crystal & case & functional & remark & work function after adsorption [eV] \\
\hline
adsorbate-free Mo(110) & reacted HI (split into I (on Mo) and H (on Mo)), areal coverage of 0.89 per square nanometer & r²SCAN on r²SCAN+rVV10 geometries & other products may be lower & 4.40 \\
adsorbate-free Ru(0001) & adsorbed atomic H, areal coverage of 0.99 per square nanometer & r²SCAN on r²SCAN+rVV10 geometries & - & 5.05 \\